DFT results

Ga3Al5N8 [Cm], -1.5% biaxial strain in the (001) plane, other dimensions held by MACE-MPA-0 (machine-learned potential) => energy difference ΔE with respect to the unstrained lattice 6.616 meV per atom, half-trace of the in-plane stress tensor (compression negative) -6.548 GPa